Computed values

With HSE06 hybrid DFT, we obtain for a substitutional O impurity at the N site complexed with a substitutional C impurity at the N site (O(N)–C(N)) in h-boron nitride (at the measured lattice, charge +1, spin 1/2, about Cs symmetry, nucleus: N with 3 B at 1.42 to 1.46 Å, 2.52 Å from the atom with the most spin) an integrated p spin density inside the atomic PAW sphere of 0.020 electrons. With HSE06 hybrid DFT, we obtain for the Rh interstitial (Rh(i)) in m-hafnium oxide (charge 0, spin 1/2, about C1 symmetry, nucleus: O with 3 Hf at 2.09 to 2.23 Å and 1 Rh at 2.11 Å, 2.11 Å from the atom with the most spin) (remark: this charge is never the stable one) an integrated p spin density inside the atomic PAW sphere of 0.044 electrons. Calculations on a substitutional Ge impurity at the Al site complexed with a substitutional Be impurity at the Al site (Ge(Al)–Be(Al)) in wurtzite aluminum nitride (charge +1, spin 1/2, about C1 symmetry, nucleus: N with 3 Al at 1.88 to 1.89 Å, with the most spin) with HSE06 hybrid DFT yield an integrated p spin density inside the atomic PAW sphere of 0.488 electrons. Calculations on a substitutional Zn impurity at the Al site complexed with a substitutional Mg impurity at the Al site (Zn(Al)–Mg(Al)) in α-alumina [R-3c, rhombohedral] (charge 0, spin 1, about C1 symmetry, nucleus: O with 2 Al at 1.84 to 1.94 Å, 1 Zn at 1.93 Å and 1 Mg at 2.06 Å, 2.92 Å from the atom with the most spin) with HSE06 hybrid DFT yield an integrated p spin density inside the atomic PAW sphere of 0.301 electrons. With HSE06 hybrid DFT, we obtain for a vacancy on the Ga sublattice complexed with a substitutional Mn impurity at the Ga site (V(Ga)–Mn(Ga)) in wurtzite gallium nitride (charge 0, spin 5/2, about Cs symmetry, nucleus: N with 1 Mn at 1.72 Å and 2 Ga at 1.95 Å, 1.72 Å from the atom with the most spin) (remark: may be spin-contaminated) an integrated p spin density inside the atomic PAW sphere of -0.257 electrons. With HSE06 hybrid DFT, we obtain for a substitutional Ge impurity at the Ga site complexed with a substitutional Be impurity at the Ga site (Ge(Ga)–Be(Ga)) in beta-gallium oxide (charge +1, spin 1/2, on the Ga site with 4 O at a mean 1.84 Å and the Ga site with 4 O at a mean 1.84 Å, about C1 symmetry, nucleus: O with 1 Be at 1.60 Å and 2 Ga at 1.84 to 1.95 Å, 2.65 Å from the atom with the most spin) an integrated p spin density inside the atomic PAW sphere of 0.026 electrons. Calculations on a substitutional N impurity at the O site complexed with a substitutional La impurity at the Zr site (N(O)–La(Zr)) in baddeleyite (zirconia) (charge -1, spin 1/2, on the O site with 4 Zr at a mean 2.21 Å, about C1 symmetry, nucleus: O with 2 Zr at 1.98 to 2.07 Å and 1 La at 2.24 Å, 4.49 Å from the atom with the most spin) with HSE06 hybrid DFT (remark: this charge is never the stable one) yield an integrated p spin density inside the atomic PAW sphere of 0.014 electrons. Calculations on a native O interstitial complexed with a substitutional Si impurity at the Hf site (O(i)–Si(Hf)) in ordered Hf0.5Zr0.5O2 [Pc, monoclinic] (polar orthorhombic phase, Hf and Zr in alternate (001) planes, charge +1, spin 1/2, about C1 symmetry, nucleus: O with 1 O at 1.31 Å, 1 Hf at 2.28 Å and 1 Zr at 2.31 Å, 1.31 Å from the atom with the most spin) with HSE06 hybrid DFT (remark: this charge is never the stable one) yield an integrated p spin density inside the atomic PAW sphere of 0.258 electrons.